DFT results

amorphous Ga-Zn oxide (Ga:Zn = 1:1), H atom (neighbours Zn at 1.67 Å (which has 3 O), Zn at 1.82 Å (3 O); nearest O at 2.52 and 2.82 Å) at an O vacancy holding one H (charge 0; as H on metal; the missing O was bonded to 1 Ga and 3 Zn; nearest metals Zn at 1.8 Å, Zn at 1.9 Å, Ga at 1.9 Å, Ga at 2.9 Å and Zn at 3.0 Å) by r²SCAN (remark: not checked against measurements; a learned potential made the glass; it may ionize in a larger cell; this form is never the stable one in HSE06) -> isotropic ¹H HFCC 170 MHz, ¹H hyperfine interaction along the principal axis of weakest coupling 165 MHz, ¹H HFCC (intermediate-magnitude principal component) 167 MHz, ¹H HFCC (largest-magnitude principal component) 177 MHz
indium gallium oxide (amorphous, 1 In per 2 Ga), H atom (neighbours In at 1.84 Å (which has 4 O), In at 2.05 Å (5 O), Ga at 2.19 Å (3 O); nearest O at 2.64 and 2.72 Å) at an O vacancy holding one H (charge 0; as H on metal; the missing O was bonded to 2 In and 2 Ga; nearest metals Ga at 1.8 Å, In at 2.0 Å, In at 2.3 Å, Ga at 2.5 Å and Ga at 3.7 Å) by HSE06 on r2SCAN geometries (remark: not checked against measurements; a learned potential made the glass; it may ionize in a larger cell; this form is never the stable one in HSE06) -> isotropic ¹H HFCC 62.8 MHz, ¹H hyperfine interaction along the principal axis of weakest coupling 54.3 MHz, ¹H HFCC (intermediate-magnitude principal component) 55.8 MHz, ¹H HFCC (largest-magnitude principal component) 78.3 MHz
non-crystalline In–Ga–Zn oxide with [In]:[Ga]:[Zn] = 1:1:2, H atom (neighbours Ga at 1.66 Å (which has 4 O), In at 2.17 Å (4 O); nearest O at 2.38 and 2.51 Å) at an O vacancy with one H 2.2 Å away (charge 0; as H on metal; the missing O was bonded to 2 Ga and 1 Zn; the metals nearest to the vacant site are Ga at 1.9 Å, Zn at 2.5 Å, Ga at 2.7 Å, Zn at 3.1 Å and Zn at 3.2 Å) by HSE06 on r2SCAN geometries (remark: not checked against measurements; a learned potential made the glass; this form is never the stable one in HSE06) -> isotropic ¹H HFCC 13.2 MHz, ¹H hyperfine interaction along the principal axis of weakest coupling 11.2 MHz, ¹H HFCC (intermediate-magnitude principal component) 11.3 MHz, ¹H HFCC (largest-magnitude principal component) 17.0 MHz
non-crystalline In–Ga–Zn oxide with [In]:[Ga]:[Zn] = 2:1:2, H that isn't a hydroxyl's at an O vacancy holding one H (charge 0; with one electron trapped on metals) by HSE06 on r2SCAN geometries (remark: not checked against measurements; a learned potential made the glass; such forms are almost never the stable ones; some sites may ionize in a larger cell; some sites have a separate and much higher structure than the next lower charge's) -> A$_{iso}$(¹H) (avg. of 12 sites) 45 MHz, lowest of 12 site values of the isotropic ¹H hyperfine parameter -2.0 MHz, maximum isotropic ¹H hyperfine coupling constant over 12 sites 101 MHz, site-to-site variation in the isotropic ¹H hyperfine coupling (1σ, 12 sites) 36 MHz
a-InGaZnO$_{4}$ (low density, 5.53 g/cc), H atom (neighbours Ga at 1.68 Å (which has 3 O), In at 1.92 Å (4 O); nearest O at 2.67 and 2.71 Å) at an O vacancy with one H 3.2 Å away (charge 0; as H on metal; the missing O was bonded to 3 In and 1 Ga; the metals nearest to the vacant site are In at 1.9 Å, Zn at 2.1 Å, In at 2.3 Å, Ga at 3.0 Å and Ga at 3.5 Å) by r²SCAN (remark: not checked against measurements; a learned potential made the glass; this form is never the stable one in HSE06) -> isotropic ¹H HFCC 7.6 MHz, ¹H hyperfine interaction along the principal axis of weakest coupling 6.4 MHz, ¹H HFCC (intermediate-magnitude principal component) 6.8 MHz, ¹H HFCC (largest-magnitude principal component) 9.6 MHz
amorphous In-Zn oxide (In:Zn = 1:3), H that isn't a hydroxyl's at an O vacancy holding one H (charge 0; with one electron trapped on metals) by LAK on r2SCAN geometries (remark: not checked against measurements; a learned potential made the glass; such forms are almost never the stable ones; most sites may ionize in a larger cell; some sites aren't minima in HSE06) -> A$_{iso}$(¹H) (avg. of 4 sites) 68 MHz, lowest of 4 site values of the isotropic ¹H hyperfine parameter 7.0 MHz, maximum isotropic ¹H hyperfine coupling constant over 4 sites 155 MHz, site-to-site variation in the isotropic ¹H hyperfine coupling (1σ, 4 sites) 72 MHz
amorphous In-Ga-Zn oxide (In:Ga:Zn = 2:1:1), H atom (neighbours Zn at 1.68 Å (which has 3 O), Zn at 1.77 Å (3 O), In at 2.44 Å (4 O); nearest O at 2.59 and 2.69 Å) at an O vacancy with one H 2.0 Å away (charge 0; as H on metal; the missing O was bonded to 1 In, 1 Ga and 1 Zn; the metals nearest to the vacant site are Ga at 1.7 Å, In at 2.3 Å, Zn at 2.6 Å, Zn at 2.9 Å and Ga at 3.4 Å) by r²SCAN (remark: not checked against measurements; a learned potential made the glass; this form is never the stable one in HSE06) -> isotropic ¹H HFCC 92.1 MHz, ¹H hyperfine interaction along the principal axis of weakest coupling 88.5 MHz, ¹H HFCC (intermediate-magnitude principal component) 90.0 MHz, ¹H HFCC (largest-magnitude principal component) 97.8 MHz
non-crystalline In–Ga–Zn oxide with [In]:[Ga]:[Zn] = 1:1:4, H atom (neighbours Ga at 1.68 Å (which has 3 O), Zn at 1.75 Å (3 O); nearest O at 2.78 and 2.83 Å) at an O vacancy holding one H (charge 0; as H on metal; the missing O was bonded to 1 Ga and 2 Zn; nearest metals Ga at 1.9 Å, Zn at 2.0 Å, Zn at 2.3 Å, In at 2.8 Å and Zn at 3.5 Å) by r²SCAN (remark: not checked against measurements; a learned potential made the glass; it may ionize in a larger cell; this form is never the stable one in HSE06) -> isotropic ¹H HFCC 54.1 MHz, ¹H hyperfine interaction along the principal axis of weakest coupling 51.3 MHz, ¹H HFCC (intermediate-magnitude principal component) 51.7 MHz, ¹H HFCC (largest-magnitude principal component) 59.2 MHz
indium zinc oxide (amorphous, 1 In per 1 Zn), H atom (neighbours In at 1.83 Å (which has 4 O), In at 2.13 Å (5 O); nearest O at 2.83 and 2.86 Å) at an O vacancy holding one H (charge 0; as H on metal; the missing O was bonded to 3 In; nearest metals In at 2.0 Å, In at 2.3 Å, Zn at 2.8 Å, In at 2.8 Å and Zn at 3.2 Å) by r²SCAN (remark: not checked against measurements; a learned potential made the glass; it may ionize in a larger cell; this form is never the stable one in HSE06) -> isotropic ¹H HFCC 34.6 MHz, ¹H hyperfine interaction along the principal axis of weakest coupling 33.1 MHz, ¹H HFCC (intermediate-magnitude principal component) 33.6 MHz, ¹H HFCC (largest-magnitude principal component) 37.1 MHz
non-crystalline In–Ga–Zn oxide with [In]:[Ga]:[Zn] = 1:3:6, H atom (neighbours Zn at 1.66 Å (which has 3 O), Zn at 1.76 Å (3 O); nearest O at 2.67 and 2.84 Å) at an O vacancy holding one H (charge 0; as H on metal; the missing O was bonded to 1 Ga and 3 Zn; nearest metals Zn at 1.8 Å, Zn at 2.0 Å, Ga at 2.2 Å, Zn at 2.5 Å and Zn at 3.2 Å) by HSE06 on r2SCAN geometries (remark: not checked against measurements; a learned potential made the glass; this form is never the stable one in HSE06) -> isotropic ¹H HFCC 57.1 MHz, ¹H hyperfine interaction along the principal axis of weakest coupling 53.3 MHz, ¹H HFCC (intermediate-magnitude principal component) 53.5 MHz, ¹H HFCC (largest-magnitude principal component) 64.6 MHz